Calculated properties

| compound | system | functional | remark | result |
|---|---|---|---|---|
| organosilicate glass (SiCOH) with one methyl group to three Si (modelled as Si30C10O55H30) | reaction Si-O + H2O → Si-OH + H-O of one molecule with one Si-O bond, at one 1.63 Å bond picked for a low product, with the attacked Si bonded to 3 O and 1 C, and the leaving O to 2 Si at an angle of 151° to the bond | r2SCAN+rVV10 | this method missed its lab check on reaction energies; the glass is a bond-switching model | reaction energy relative to the gas-phase molecule and the pristine glass (negative = exothermic) -0.76 eV |
| SiF2(ads) → SiF(ads) + F(ads) on NiSi(010) (Ni/Si termination, b < a < c) | - | rev-vdW-DF2 | not checked against measurements | ΔrE for separately adsorbed species -0.41 eV |
| SiHCl2* → SiCl2* + H* on the Si-terminated C54-TiSi2(111) surface | - | RPBE//rev-vdW-DF2 | not checked against measurements | ΔrE for separately adsorbed species -0.09 eV |
| CH4(ads) → CH3(ads) + H(ads) on Al3Sc(111) with mixed Al/Sc termination | - | r2SCAN+rVV10//rev-vdW-DF2 | not checked against measurements | ΔrE for separately adsorbed species -0.02 eV |